| Compound | Symmetry | System | Method | Remark | Result |
|---|---|---|---|---|---|
| monoclinic HfO2 | P21/c | S_O–S_O | r²SCAN | S_O–S_O(+6) may not be converged; the host may rearrange around S_O–S_O(+6); a level of S_O–S_O may be missing | metastable ε(+6/+7) − Ev -0.55 eV; metastable ε(+5/+6) − Ev 0.88 eV |
| Zn2GaPN4 | I-4 | (001) surface, ending in half a plane of N over ZnP | r²SCAN | - | work function φ 6.47 eV |
| RbBe2P3O10 | C2/c | point defect H_i, in the growth that favours it most | r2SCAN with HSE06 band edges | - | formation energy for EF in the middle of the band gap 1.67 eV |
| YRu4P12(211) slab | Im-3 | P-terminated, with YRu (out of YRu2) and P beneath and, on the other side, terminated by Ru (out of YRu2), with P beneath | r²SCAN | - | average surface energy 1.64 J m-2; azimuthally averaged mean surface stress (tensile > 0) -0.6 N/m |
| AgCuAl2Te4 | I-42m | point defect Mg_Al, in the growth that favours it most | r2SCAN+rVV10 with HSE06 band edges | further charges may be stable | formation energy for EF in the middle of the band gap -0.12 eV |
| cubic CaAuBi(100) slab | - | terminated by a half layer of Au, with CaBi beneath | r2SCAN+rVV10 | - | outward relaxation of surface Au atoms relative to the slab center -0.74 angstrom |
| α-Ca3Al2N4(001) slab | - | N-terminated, with Ca beneath | r²SCAN | - | surface energy 1.50 J m-2 |
| NdMnGeH | P4/nmm | (001) surface, ending in half a plane of H over Nd | r²SCAN | 4f moments left out | local magnetic moment of the topmost Mn atoms 3.75 Bohr magnetons |